Calculated properties

At the transition-state theory on r2SCAN+rVV10 level, a single argon atom on a pristine suspended single-layer 1H-WS2 membrane (remark: not checked against measurements; rough, by a factor of ten or more; no tunnelling) shows a log10 of the rate of crossing the barrier through the sheet in s⁻¹ (per opening, from the gas at 1 bar, 25 °C) of -240.1, a log10 of the prefactor for crossing the barrier through the sheet in s⁻¹ (per opening, from the gas at 1 bar, 25 °C) of 4.9, a log10 of the rate of crossing the barrier through the sheet in s⁻¹ (per opening, from the gas at 1 bar, 400 °C) of -103.3 and a log10 of the prefactor for crossing the barrier through the sheet in s⁻¹ (per opening, from the gas at 1 bar, 400 °C) of 5.2. According to transition-state theory on r2SCAN+rVV10, one Ne atom on free-standing monolayer 1H-WSe2 with two Se vacancies, one in each face and as close as they can be (remark: not checked against measurements; bonds of the sheet break open; new bonds form within the sheet; rough, by a factor of ten or more; no tunnelling) has a log10 of the rate of crossing the barrier through the sheet in s⁻¹ (per opening, from the gas at 1 bar, 25 °C) of -74.1, a log10 of the prefactor for crossing the barrier through the sheet in s⁻¹ (per opening, from the gas at 1 bar, 25 °C) of 6.2, a log10 of the rate of crossing the barrier through the sheet in s⁻¹ (per opening, from the gas at 1 bar, 400 °C) of -29.2 and a log10 of the prefactor for crossing the barrier through the sheet in s⁻¹ (per opening, from the gas at 1 bar, 400 °C) of 6.4. At the transition-state theory on r2SCAN+rVV10 level, one H2 molecule + free-standing holey graphene (six-atom ring vacancy, 6 rim atoms each decorated with a single H) (remark: not checked against measurements; rough, by a factor of ten or more; no tunnelling) shows a log10 of the rate of crossing the barrier through the sheet in s⁻¹ (per opening, from the gas at 1 bar, 25 °C) of -4.4, a log10 of the prefactor for crossing the barrier through the sheet in s⁻¹ (per opening, from the gas at 1 bar, 25 °C) of 5.1, a log10 of the rate of crossing the barrier through the sheet in s⁻¹ (per opening, from the gas at 1 bar, 400 °C) of 1.9 and a log10 of the prefactor for crossing the barrier through the sheet in s⁻¹ (per opening, from the gas at 1 bar, 400 °C) of 6.1. At the transition-state theory on HSE06-D3(BJ) on r2SCAN+rVV10 geometries level, one Br atom on defective freestanding ML h-BN (single V_B) (remark: not checked against measurements; the atom probably desorbs more easily than it passes; rough, by a factor of ten or more; no tunnelling) shows a log10 of the rate of crossing the barrier through the sheet in s⁻¹ (from where it lands, 25 °C) of -31.4 and a log10 of the rate of crossing the barrier through the sheet in s⁻¹ (from where it lands, 400 °C) of -7.2. At the transition-state theory on RPBE-D3(0) on r2SCAN+rVV10 geometries level, a single H2S molecule on freestanding ML h-BN with one O-substituted nanopore (central N + 3 nearest neighbors removed, 6 edge atoms replaced) (remark: not checked against measurements; rough, by a factor of ten or more; no tunnelling) shows a log10 of the rate of crossing the barrier through the sheet in s⁻¹ (per opening, from the gas at 1 bar, 25 °C) of -37.6 and a log10 of the rate of crossing the barrier through the sheet in s⁻¹ (per opening, from the gas at 1 bar, 400 °C) of -14.3. At the transition-state theory on r2SCAN+rVV10 level, one Ar atom on free-standing graphene with a six-atom hole (one ring) (remark: not checked against measurements; rough, by a factor of ten or more; no tunnelling) shows a log10 of the rate of crossing the barrier through the sheet in s⁻¹ (per opening, from the gas at 1 bar, 25 °C) of -0.1, a log10 of the prefactor for crossing the barrier through the sheet in s⁻¹ (per opening, from the gas at 1 bar, 25 °C) of 6.2, a log10 of the rate of crossing the barrier through the sheet in s⁻¹ (per opening, from the gas at 1 bar, 400 °C) of 3.6 and a log10 of the prefactor for crossing the barrier through the sheet in s⁻¹ (per opening, from the gas at 1 bar, 400 °C) of 6.3. At the transition-state theory on r2SCAN+rVV10 level, one He atom on free-standing pristine monolayer 1H-WS2 (remark: not checked against measurements; rough, by a factor of ten or more; no tunnelling) shows a log10 of the rate of crossing the barrier through the sheet in s⁻¹ (per opening, from the gas at 1 bar, 25 °C) of -94.4, a log10 of the prefactor for crossing the barrier through the sheet in s⁻¹ (per opening, from the gas at 1 bar, 25 °C) of 5.4, a log10 of the rate of crossing the barrier through the sheet in s⁻¹ (per opening, from the gas at 1 bar, 400 °C) of -38.1 and a log10 of the prefactor for crossing the barrier through the sheet in s⁻¹ (per opening, from the gas at 1 bar, 400 °C) of 6.0. According to transition-state theory on RPBE-D3(0) on r2SCAN+rVV10 geometries, one Kr atom on free-standing graphene with a six-atom hole (one ring) whose 6 rim atoms are replaced by N (remark: not checked against measurements; rough, by a factor of ten or more; no tunnelling) has a log10 of the rate of crossing the barrier through the sheet in s⁻¹ (per opening, from the gas at 1 bar, 25 °C) of -19.5 and a log10 of the rate of crossing the barrier through the sheet in s⁻¹ (per opening, from the gas at 1 bar, 400 °C) of -5.4. At the transition-state theory on HSE06-D3(BJ) on r2SCAN+rVV10 geometries level, one He atom on defective freestanding ML h-BN (single V_B) (remark: not checked against measurements; rough, by a factor of ten or more; no tunnelling) shows a log10 of the rate of crossing the barrier through the sheet in s⁻¹ (per opening, from the gas at 1 bar, 25 °C) of -24.1 and a log10 of the rate of crossing the barrier through the sheet in s⁻¹ (per opening, from the gas at 1 bar, 400 °C) of -6.9. According to transition-state theory on r2SCAN+rVV10, a single Ne atom on freestanding pristine hexagonal 2L-SiO2 (remark: not checked against measurements; rough, by a factor of ten or more; no tunnelling) has a log10 of the rate of crossing the barrier through the sheet in s⁻¹ (per opening, from the gas at 1 bar, 25 °C) of 4.4, a log10 of the prefactor for crossing the barrier through the sheet in s⁻¹ (per opening, from the gas at 1 bar, 25 °C) of 6.2, a log10 of the rate of crossing the barrier through the sheet in s⁻¹ (per opening, from the gas at 1 bar, 400 °C) of 5.6 and a log10 of the prefactor for crossing the barrier through the sheet in s⁻¹ (per opening, from the gas at 1 bar, 400 °C) of 6.4. According to transition-state theory on r2SCAN+rVV10, one Xe atom on free-standing graphene with a six-atom hole (one ring) whose 6 rim atoms each carry one H (remark: not checked against measurements; rough, by a factor of ten or more; no tunnelling) has a log10 of the rate of crossing the barrier through the sheet in s⁻¹ (per opening, from the gas at 1 bar, 25 °C) of -65.7, a log10 of the prefactor for crossing the barrier through the sheet in s⁻¹ (per opening, from the gas at 1 bar, 25 °C) of 5.3, a log10 of the rate of crossing the barrier through the sheet in s⁻¹ (per opening, from the gas at 1 bar, 400 °C) of -26.0 and a log10 of the prefactor for crossing the barrier through the sheet in s⁻¹ (per opening, from the gas at 1 bar, 400 °C) of 5.4. At the transition-state theory on RPBE-D3(0) on r2SCAN+rVV10 geometries level, a lone Ne atom on a single substrate-free layer of pristine 2D h-BN (remark: not checked against measurements; bonds of the sheet break open; rough, by a factor of ten or more; no tunnelling) shows a log10 of the rate of crossing the barrier through the sheet in s⁻¹ (per opening, from the gas at 1 bar, 25 °C) of -189.6 and a log10 of the rate of crossing the barrier through the sheet in s⁻¹ (per opening, from the gas at 1 bar, 400 °C) of -80.7. At the transition-state theory on RPBE-D3(0) on r2SCAN+rVV10 geometries level, one Kr atom on free-standing monolayer h-BN with a six-atom hole (one ring) whose 6 rim atoms each carry one H (remark: not checked against measurements; rough, by a factor of ten or more; no tunnelling) shows a log10 of the rate of crossing the barrier through the sheet in s⁻¹ (per opening, from the gas at 1 bar, 25 °C) of -26.0 and a log10 of the rate of crossing the barrier through the sheet in s⁻¹ (per opening, from the gas at 1 bar, 400 °C) of -8.2. At the transition-state theory on HSE06-D3(BJ) on r2SCAN+rVV10 geometries level, one He atom on free-standing monolayer 1H-MoS2 with one Mo vacancy (remark: not checked against measurements; rough, by a factor of ten or more; no tunnelling) shows a log10 of the rate of crossing the barrier through the sheet in s⁻¹ (per opening, from the gas at 1 bar, 25 °C) of -15.4 and a log10 of the rate of crossing the barrier through the sheet in s⁻¹ (per opening, from the gas at 1 bar, 400 °C) of -3.0. At the transition-state theory on RPBE-D3(0) on r2SCAN+rVV10 geometries level, one He atom on free-standing monolayer 1T-HfS2 with one S vacancy in the upper face (remark: not checked against measurements; rough, by a factor of ten or more; no tunnelling) shows a log10 of the rate of crossing the barrier through the sheet in s⁻¹ (per opening, from the gas at 1 bar, 25 °C) of -33.7 and a log10 of the rate of crossing the barrier through the sheet in s⁻¹ (per opening, from the gas at 1 bar, 400 °C) of -11.2. At the transition-state theory on r2SCAN+rVV10 level, one Se atom on free-standing graphene with a single C vacancy (remark: not checked against measurements; only between two bound sites, not for getting free; rough, by a factor of ten or more; no tunnelling) shows a log10 of the rate of crossing the barrier through the sheet in s⁻¹ (from where it lands, 25 °C) of -54.8, a log10 of the prefactor for crossing the barrier through the sheet in s⁻¹ (from where it lands, 25 °C) of 12.5, a log10 of the rate of crossing the barrier through the sheet in s⁻¹ (from where it lands, 400 °C) of -17.3 and a log10 of the prefactor for crossing the barrier through the sheet in s⁻¹ (from where it lands, 400 °C) of 12.5.